DFT results

Task: estimate the ωB97M-V//r2SCAN+rVV10 with a CCSD(T) cluster correction result for the etch step (*Si)3SiH + MeOH(g) → (*Si)3Si(OCH3) + H2(g) (MeOH replacing H) on Si(111) whose top-layer Si atoms each carry one H (cell area 1.15 nm²) (remark: r2SCAN+rVV10 missed its lab check on barriers).
Answer: activation energy from the adsorbed state 1.70 eV, ΔETS (relative to the separated reactants) 1.49 eV, reverse barrier from the adsorbed products 2.24 eV and Ea,overall (largest rise from any state to a later one, incl. desorption) 1.70 eV

Task: estimate the HSE06-D3(BJ)//r2SCAN+rVV10 result for the reaction pyrrole → NC4H4* + H* (by N-H scission, opening one of the surface's Si-O bonds) on methylated amorphous SiO2 (a model of SiOCH), with 2.8 Si-CH3 and 1.4 OH per nm² (1.45 nm² cell) (remark: r2SCAN+rVV10 missed its lab check on barriers; one patch of a glass that a learned potential made; the slab may have a lower form).
Answer: activation barrier from the adsorbed state 2.17 eV and saddle-point energy relative to the isolated reactants 1.42 eV

Task: estimate the RPBE//r2SCAN+rVV10 result for the reaction SiH2Cl2(g) → SiHCl2* + H* (dissociative adsorption) at the two atoms of one dimer (bare Ge and bare Ge) on clean Si(001)-(2×1) with a top layer of Ge (surface supercell of 2.36 nm²) (remark: r2SCAN+rVV10 missed its lab check on barriers).
Answer: activation energy from the adsorbed state 0.65 eV, energy of the transition state above the separated reactants 0.80 eV, ΔE‡_rev 1.58 eV and overall activation energy, largest rise from any state to a later one 0.80 eV

Task: estimate the optB88-vdW//r2SCAN+rVV10 result for the reaction N-H* + Ru(dmpd)2 → N-Ru(dmpd)* + Hdmpd (Ru(dmpd)2 = bis(2,4-dimethylpentadienyl)ruthenium) on amorphous Si3N4 with 4.3 NH2 and 4.3 NH per nm² (1.16 nm² cell) (remark: r2SCAN+rVV10 missed its lab check on barriers; its edge-sharing tetrahedra may be unusually reactive; one patch of a glass that a learned potential made; the slab has a lower form).
Answer: activation barrier from the adsorbed state 1.09 eV and saddle-point energy relative to the isolated reactants 0.06 eV